Computed values

When dissociative ionization of gaseous ZnH by electron impact to give Zn + H⁺ + 2 e⁻ is calculated with r2SCAN-D4//ωB97X-D3(BJ) (remark: not checked against measurements), the thermochemical threshold energy at 0 K is 14.70 eV.
We ran binary-encounter-Bethe (BEB) theory on Hartree-Fock orbitals with an ωB97M-V threshold on gaseous MoCp(CO)3 (name: tricarbonyl(cyclopentadienyl)molybdenum) (remark: not checked against measurements; its ionization threshold is unsure; Hartree-Fock's electronic state may differ from DFT's) and found that its total electron-impact ionization cross section at 8 eV is 0.0351 Å², its total electron-impact ionization cross section at 10 eV is 0.641 Å², its total electron-impact ionization cross section at 12 eV is 1.89 Å², its total electron-impact ionization cross section at 15 eV is 3.63 Å², its total electron-impact ionization cross section at 20 eV is 7.52 Å² and its total electron-impact ionization cross section at 30 eV is 14.5 Å².
When oxygen vacancy in 4:2:3 amorphous In-Ga-Zn oxide (In:Ga:Zn cation ratio) (E<sub>F</sub> at CBM, ½O<sub>2</sub> as reference state, 168-atom structure no. 3) is calculated with DFT-r2SCAN (remark: a learned potential made the glass; not checked against measurements; corrected for the glass's own relaxation), the formation energy at the most stable site (charge +2) is 1.52 eV.
We ran ωB97M-V/SMD//B3LYP-D4 with no outer waters and a literature proton hydration energy on the aqueous ionization of [Hf(OH)<sub>3</sub>(H<sub>2</sub>O)<sub>4</sub>]⁺ to [Hf(OH)<sub>4</sub>(H<sub>2</sub>O)<sub>2</sub>] and H⁺ accompanied by H<sub>2</sub>O loss (remark: this method missed its lab check; the method's mean absolute error on like measurements is 4.1 log units) and found that its pKa at 25 °C is -0.1 and its standard Gibbs energy of reaction at 25 °C is -0.8 kJ/mol.
We ran PW6B95-D3(BJ)//ωB97X-D3(BJ) on the gas-phase reaction Ru(C2H5)Cp(CO)2 + Si(O)(OSiH3)3 → Ru(CH3CH)Cp(CO)2 + Si(OH)(OSiH3)3 (second reactant: a molecular model of a non-bridging oxygen, which is an Si-O radical; surface modeled: silica) (remark: not checked against measurements) and found that its reaction enthalpy at 298 K is -101.0 kJ/mol.
When a vacancy–indium defect pair (V<sub>O</sub>–In<sub>Hf</sub>) in monoclinic hafnium oxide (P2<sub>1</sub>/c, no. 14) (O site with Hf coordination number 3 and average bond distance 2.08 Å, supercell moment 1 μB for charge 0, 0 μB for charge -1) is calculated with DD-r2SCAN (remark: one charge is never the lowest (negative U)), the transition level above valence band (0/-1) is 3.82 eV and the transition level below conduction band (0/-1) is 2.76 eV.
We ran rev-vdW-DF2 on HBr adsorbed on Al-terminated Al3Ti(110) (remark: this method missed its lab check) and found that its adsorption energy (negative if bound) is -0.28 eV.
When an isolated neutral N–As atom pair (lowest electronic state found, classical scattering, repulsive part of the potential, vs. center-of-mass energy) is calculated with scalar-relativistic CCSD(T) (remark: not checked against measurements), the momentum-transfer cross section (at 100 eV) is 2.40 Å² and the momentum-transfer cross section (at 300 eV) is 1.36 Å².